Computed values

| Formula | Case | Method | Remark | Formation energy at the electrode's Fermi level (against O2 molecules) [eV] | Scavenging energy to move this site's O into the electrode (negative if favourable) (on an inner site of the electrode's N, which is pushed towards the interface or into it) [eV] | Scavenging energy to move this site's O into the electrode (negative if favourable) (in a vacancy of N that the electrode already has) [eV] | Energy to move this site's O to the nearer interface (negative if favourable) [eV] |
|---|---|---|---|---|---|---|---|
| oxygen vacancy in TiN(001)/m-HfO₂(010)/TiN(001) stack with 3.7 extra O atoms per nm² | 9.6 Å from the electrode's outer plane at interface 2, in the monoclinic HfO2, at a site bonded to 4 Hf, 9.4×10¹³ per cm² | HSE06 | one site in one model; includes a wider rearrangement of the stack; not checked against measurements | 6.46 | 7.49 | 2.66 | 4.22 |